First-principles data

| Compound | Symmetry | System | Functional | Remark | Result |
|---|---|---|---|---|---|
| In2TeS4 | No. 12 | -1.5% (001) biaxial strain | MACE-MPA-0+D3(BJ) (machine-learned potential) | - | E_strain 2.084 meV per atom; average in-plane stress (tensile positive) -0.862 GPa |
| AuK3CsCl3 | No. 221 | +1.5% (111) biaxial strain | PET-OMat-S (machine-learned potential) | - | E_strain 0.982 meV per atom; average in-plane stress (tensile positive) 0.274 GPa |
| ordered Sc0.5Al0.5N | No. 166 | -2.4% [11-20] uniaxial strain | PBEsol | - | E_strain 7.701 meV per atom; longitudinal stress in uniaxial tension (+) or compression (−) -10.61 GPa |
| chalcopyrite SnZnP2 | - | +3% [110] uniaxial strain | PBEsol | - | E_strain 6.399 meV per atom; longitudinal stress in uniaxial tension (+) or compression (−) 3.027 GPa |
| AlAuZr | No. 194 | -3% [11-20] uniaxial strain | PET-OMAD-S (machine-learned potential) | - | E_strain 8.546 meV per atom; longitudinal stress in uniaxial tension (+) or compression (−) -5.072 GPa |
| BN | F-43m | +1% biaxial strain in the (111) plane, other dimensions held | GFN1-xTB (tight binding) | - | E_strain 3.828 meV per atom; average in-plane stress (tensile positive) 10.18 GPa |
| ordered Ba0.5Sr0.5Ag2GeSi | No. 38 | +3% (001) biaxial strain | SevenNet-l3i5 (machine-learned potential) | - | E_strain 6.070 meV per atom; average in-plane stress (tensile positive) 1.346 GPa |
| MoSeTe | No. 160 | -3% (0001) biaxial strain | r²SCAN+rVV10 | - | E_strain 25.64 meV per atom; average in-plane stress (tensile positive) -6.084 GPa |
| ordered GaAs0.5Sb0.5 | No. 156 | -1.2% [11-20] uniaxial strain | LDA | - | E_strain 1.008 meV per atom; longitudinal stress in uniaxial tension (+) or compression (−) -1.153 GPa |
| Al3AsSb2 | I-4m2 | +1.5% uniaxial strain along [001] | r²SCAN+rVV10 | - | E_strain 1.226 meV per atom; longitudinal stress in uniaxial tension (+) or compression (−) 0.988 GPa |
| chalcopyrite CdSiAs2 | I-42d | +2% biaxial strain in the (100) plane, other dimensions held | PBEsol | - | E_strain 8.322 meV per atom; average in-plane stress (tensile positive) 2.698 GPa |
| HgSe | No. 62 | -1.5% (100) biaxial strain | PET-OMAD-S+D3(BJ) (machine-learned potential) | doubtful: it relaxed to a cell whose proportions differ from the given one's by over 8% | E_strain 2.132 meV per atom; average in-plane stress (tensile positive) -0.883 GPa |